First-principles data

CO/AlN(10-10)-(OH,H) with one OH on every top Al and one H on every top N, undissociated, 1.08 molecules/nm² / RPBE-D3//r²SCAN+rVV10 (remark: not checked against measurements; the surface is metastable, as it has a lower form) / adsorbate binding energy Eb (more negative = stronger binding): -0.19 eV
(CH3)2NNH2 adsorbed on Rh(111) precovered with 3.0 CH2CHCH2 per nm², 1.01 nm² cell / r²SCAN+rVV10//rev-vdW-DF2 (remark: the same calculation in rev-vdW-DF2 missed its lab check on clean surfaces; the slab's lower magnetic state isn't used) / adsorption energy ΔE_ads (exothermic negative): -1.24 eV / shift in adsorption energy vs. the clean surface (positive if weaker): 0.75 eV
CH4 adsorbed on Al-terminated γ-TiAl(110) precovered with 4.4 Al(CH3) per nm², periodic surface cell of 1.37 square nanometres / rev-vdW-DF2 (remark: this method missed its lab check on clean surfaces) / adsorption energy ΔE_ads (exothermic negative): -0.15 eV / shift in adsorption energy vs. the clean surface (positive if weaker): -0.04 eV
aniline adsorbed on bare tetragonal SrTiO3(001), SrO-ended, coverage 0.83 per nm², intact / r²SCAN+rVV10 (remark: the real surface's reconstruction is left out) / adsorbate binding energy Eb (more negative = stronger binding): -1.01 eV
cyclo[CH(SiI3)CHCHCHCH] adsorbed on Si-terminated ZrSi2(021) (axes c < a < b) / optB88-vdW//rev-vdW-DF2 (remark: the same calculation in rev-vdW-DF2 missed its lab check) / adsorption energy ΔE_ads (exothermic negative): -1.75 eV / formation energy ΔEf with respect to gaseous HI, SiH4, CH4 and H2: 1.97 eV
SiCl4 adsorbed on Ru/Si-terminated CsCl-type RuSi(110) precovered with 6.2 CO per nm², periodic surface cell of 0.97 square nanometres / optB88-vdW//rev-vdW-DF2 (remark: the same calculation in rev-vdW-DF2 missed its lab check on clean surfaces) / adsorption energy ΔE_ads (exothermic negative): -0.62 eV / shift in adsorption energy vs. the clean surface (positive if weaker): -0.11 eV
acetylacetone (enol) adsorbed on fluorinated wurtzite ZnO(0001), with 5.6 bridging F per nm², undissociated, 0.92 molecules/nm² / rev-vdW-DF2//r²SCAN+rVV10 (remark: not checked against measurements; the slab has an unscreened polarization field; a bond of the surface opens) / adsorbate binding energy Eb (more negative = stronger binding): -1.49 eV
dicobalt hexacarbonyl tert-butylacetylene adsorbed on a free monolayer of WS2, coverage 0.72 per nm², intact / ωB97M-V//r²SCAN+rVV10 (remark: not checked against measurements) / adsorbate binding energy Eb (more negative = stronger binding): -0.94 eV